[r²SCAN] α-quartz SiO2 (P3221), S on O's site next to interstitial Li (remark: S_O–Li_i(+1) is lower with its parts further apart): binding energy (energy released on pairing) for (S_O–Li_i)[+] from S_O[0] + Li_i[+] = -0.51 eV